α-Ga₂O₃:Ta (R-3c) with Ta_Ga on 3.12% of Ga sites, 1.3×10²¹ cm⁻³, neutral dopant array, unrelaxed cell (undoped r2SCAN lattice), site symmetry 1, SOC off by DFT (r2SCAN) (remark: not checked against measurements; another form is close in energy, and other methods may prefer it) -> VBM shift upon doping, with host-core alignment -0.063 eV, retained spectral weight at the valence band maximum (VBM) 95 %, Ta character of the VBM 0.1 %, exchange splitting of the valence band maximum (minority minus majority spin) 0.005 eV, host-core-aligned shift of the conduction band minimum (CBM) with doping 0.035 eV, Bloch spectral weight of the CB edge 98 %
cubic BN (F-43m) with Sn on 3.12% of the B sites (2.7×10²¹ cm⁻³), periodic array of neutral dopants, at the undoped r2SCAN lattice, no spin-orbit coupling by TASK on r2SCAN geometries (remark: not checked against measurements) -> VBM shift upon doping, with host-core alignment -0.003 eV, retained spectral weight at the valence band maximum (VBM) 92 %, Sn character of the VBM 2.5 %, host-core-aligned shift of the conduction band minimum (CBM) with doping -0.231 eV, Bloch spectral weight of the CB edge 96 %, Sn character at the bottom of the conduction band 13 %
silicon-doped cubic BN (space group F-43m), 1.56% N-site substitution, 1.3×10²¹ cm⁻³, non-SOC calculation, ordered array of charge-neutral dopants, undoped r2SCAN cell parameters, dopant point group 3m by TASK on r2SCAN geometries (remark: not checked against measurements; another form is close in energy, and other methods may prefer it) -> VBM shift upon doping, with host-core alignment -0.178 eV, retained spectral weight at the valence band maximum (VBM) 82 %, Si character of the VBM 1.1 %, exchange splitting of the valence band maximum (minority minus majority spin) 0.028 eV, host-core-aligned shift of the conduction band minimum (CBM) with doping -0.006 eV, Bloch spectral weight of the CB edge 98 %
2H-WSe₂ (space group P63/mmc) with P replacing 2.08% of the Se atoms (6.7×10²⁰ cm⁻³), bulk layered host at its undoped r2SCAN+rVV10 lattice constants, regularly spaced neutral dopants, without spin-orbit effects by LAK on r2SCAN+rVV10 geometries (remark: not checked against measurements) -> VBM shift upon doping, with host-core alignment 0.122 eV, retained spectral weight at the valence band maximum (VBM) 90 %, P character of the VBM 4.8 %, host-core-aligned shift of the conduction band minimum (CBM) with doping 0.035 eV, Bloch spectral weight of the CB edge 98 %, P character at the bottom of the conduction band 0.2 %